Simulation summary

Q: What does r²SCAN+rVV10 give for the neutral Ti_i defect in MgHfTi2O7 (C2, monoclinic) (33-atom cell, from the pure elements) (remark: doubtful: it includes the strain energy of another functional's geometry)?
A: The E_f is 1.04 eV.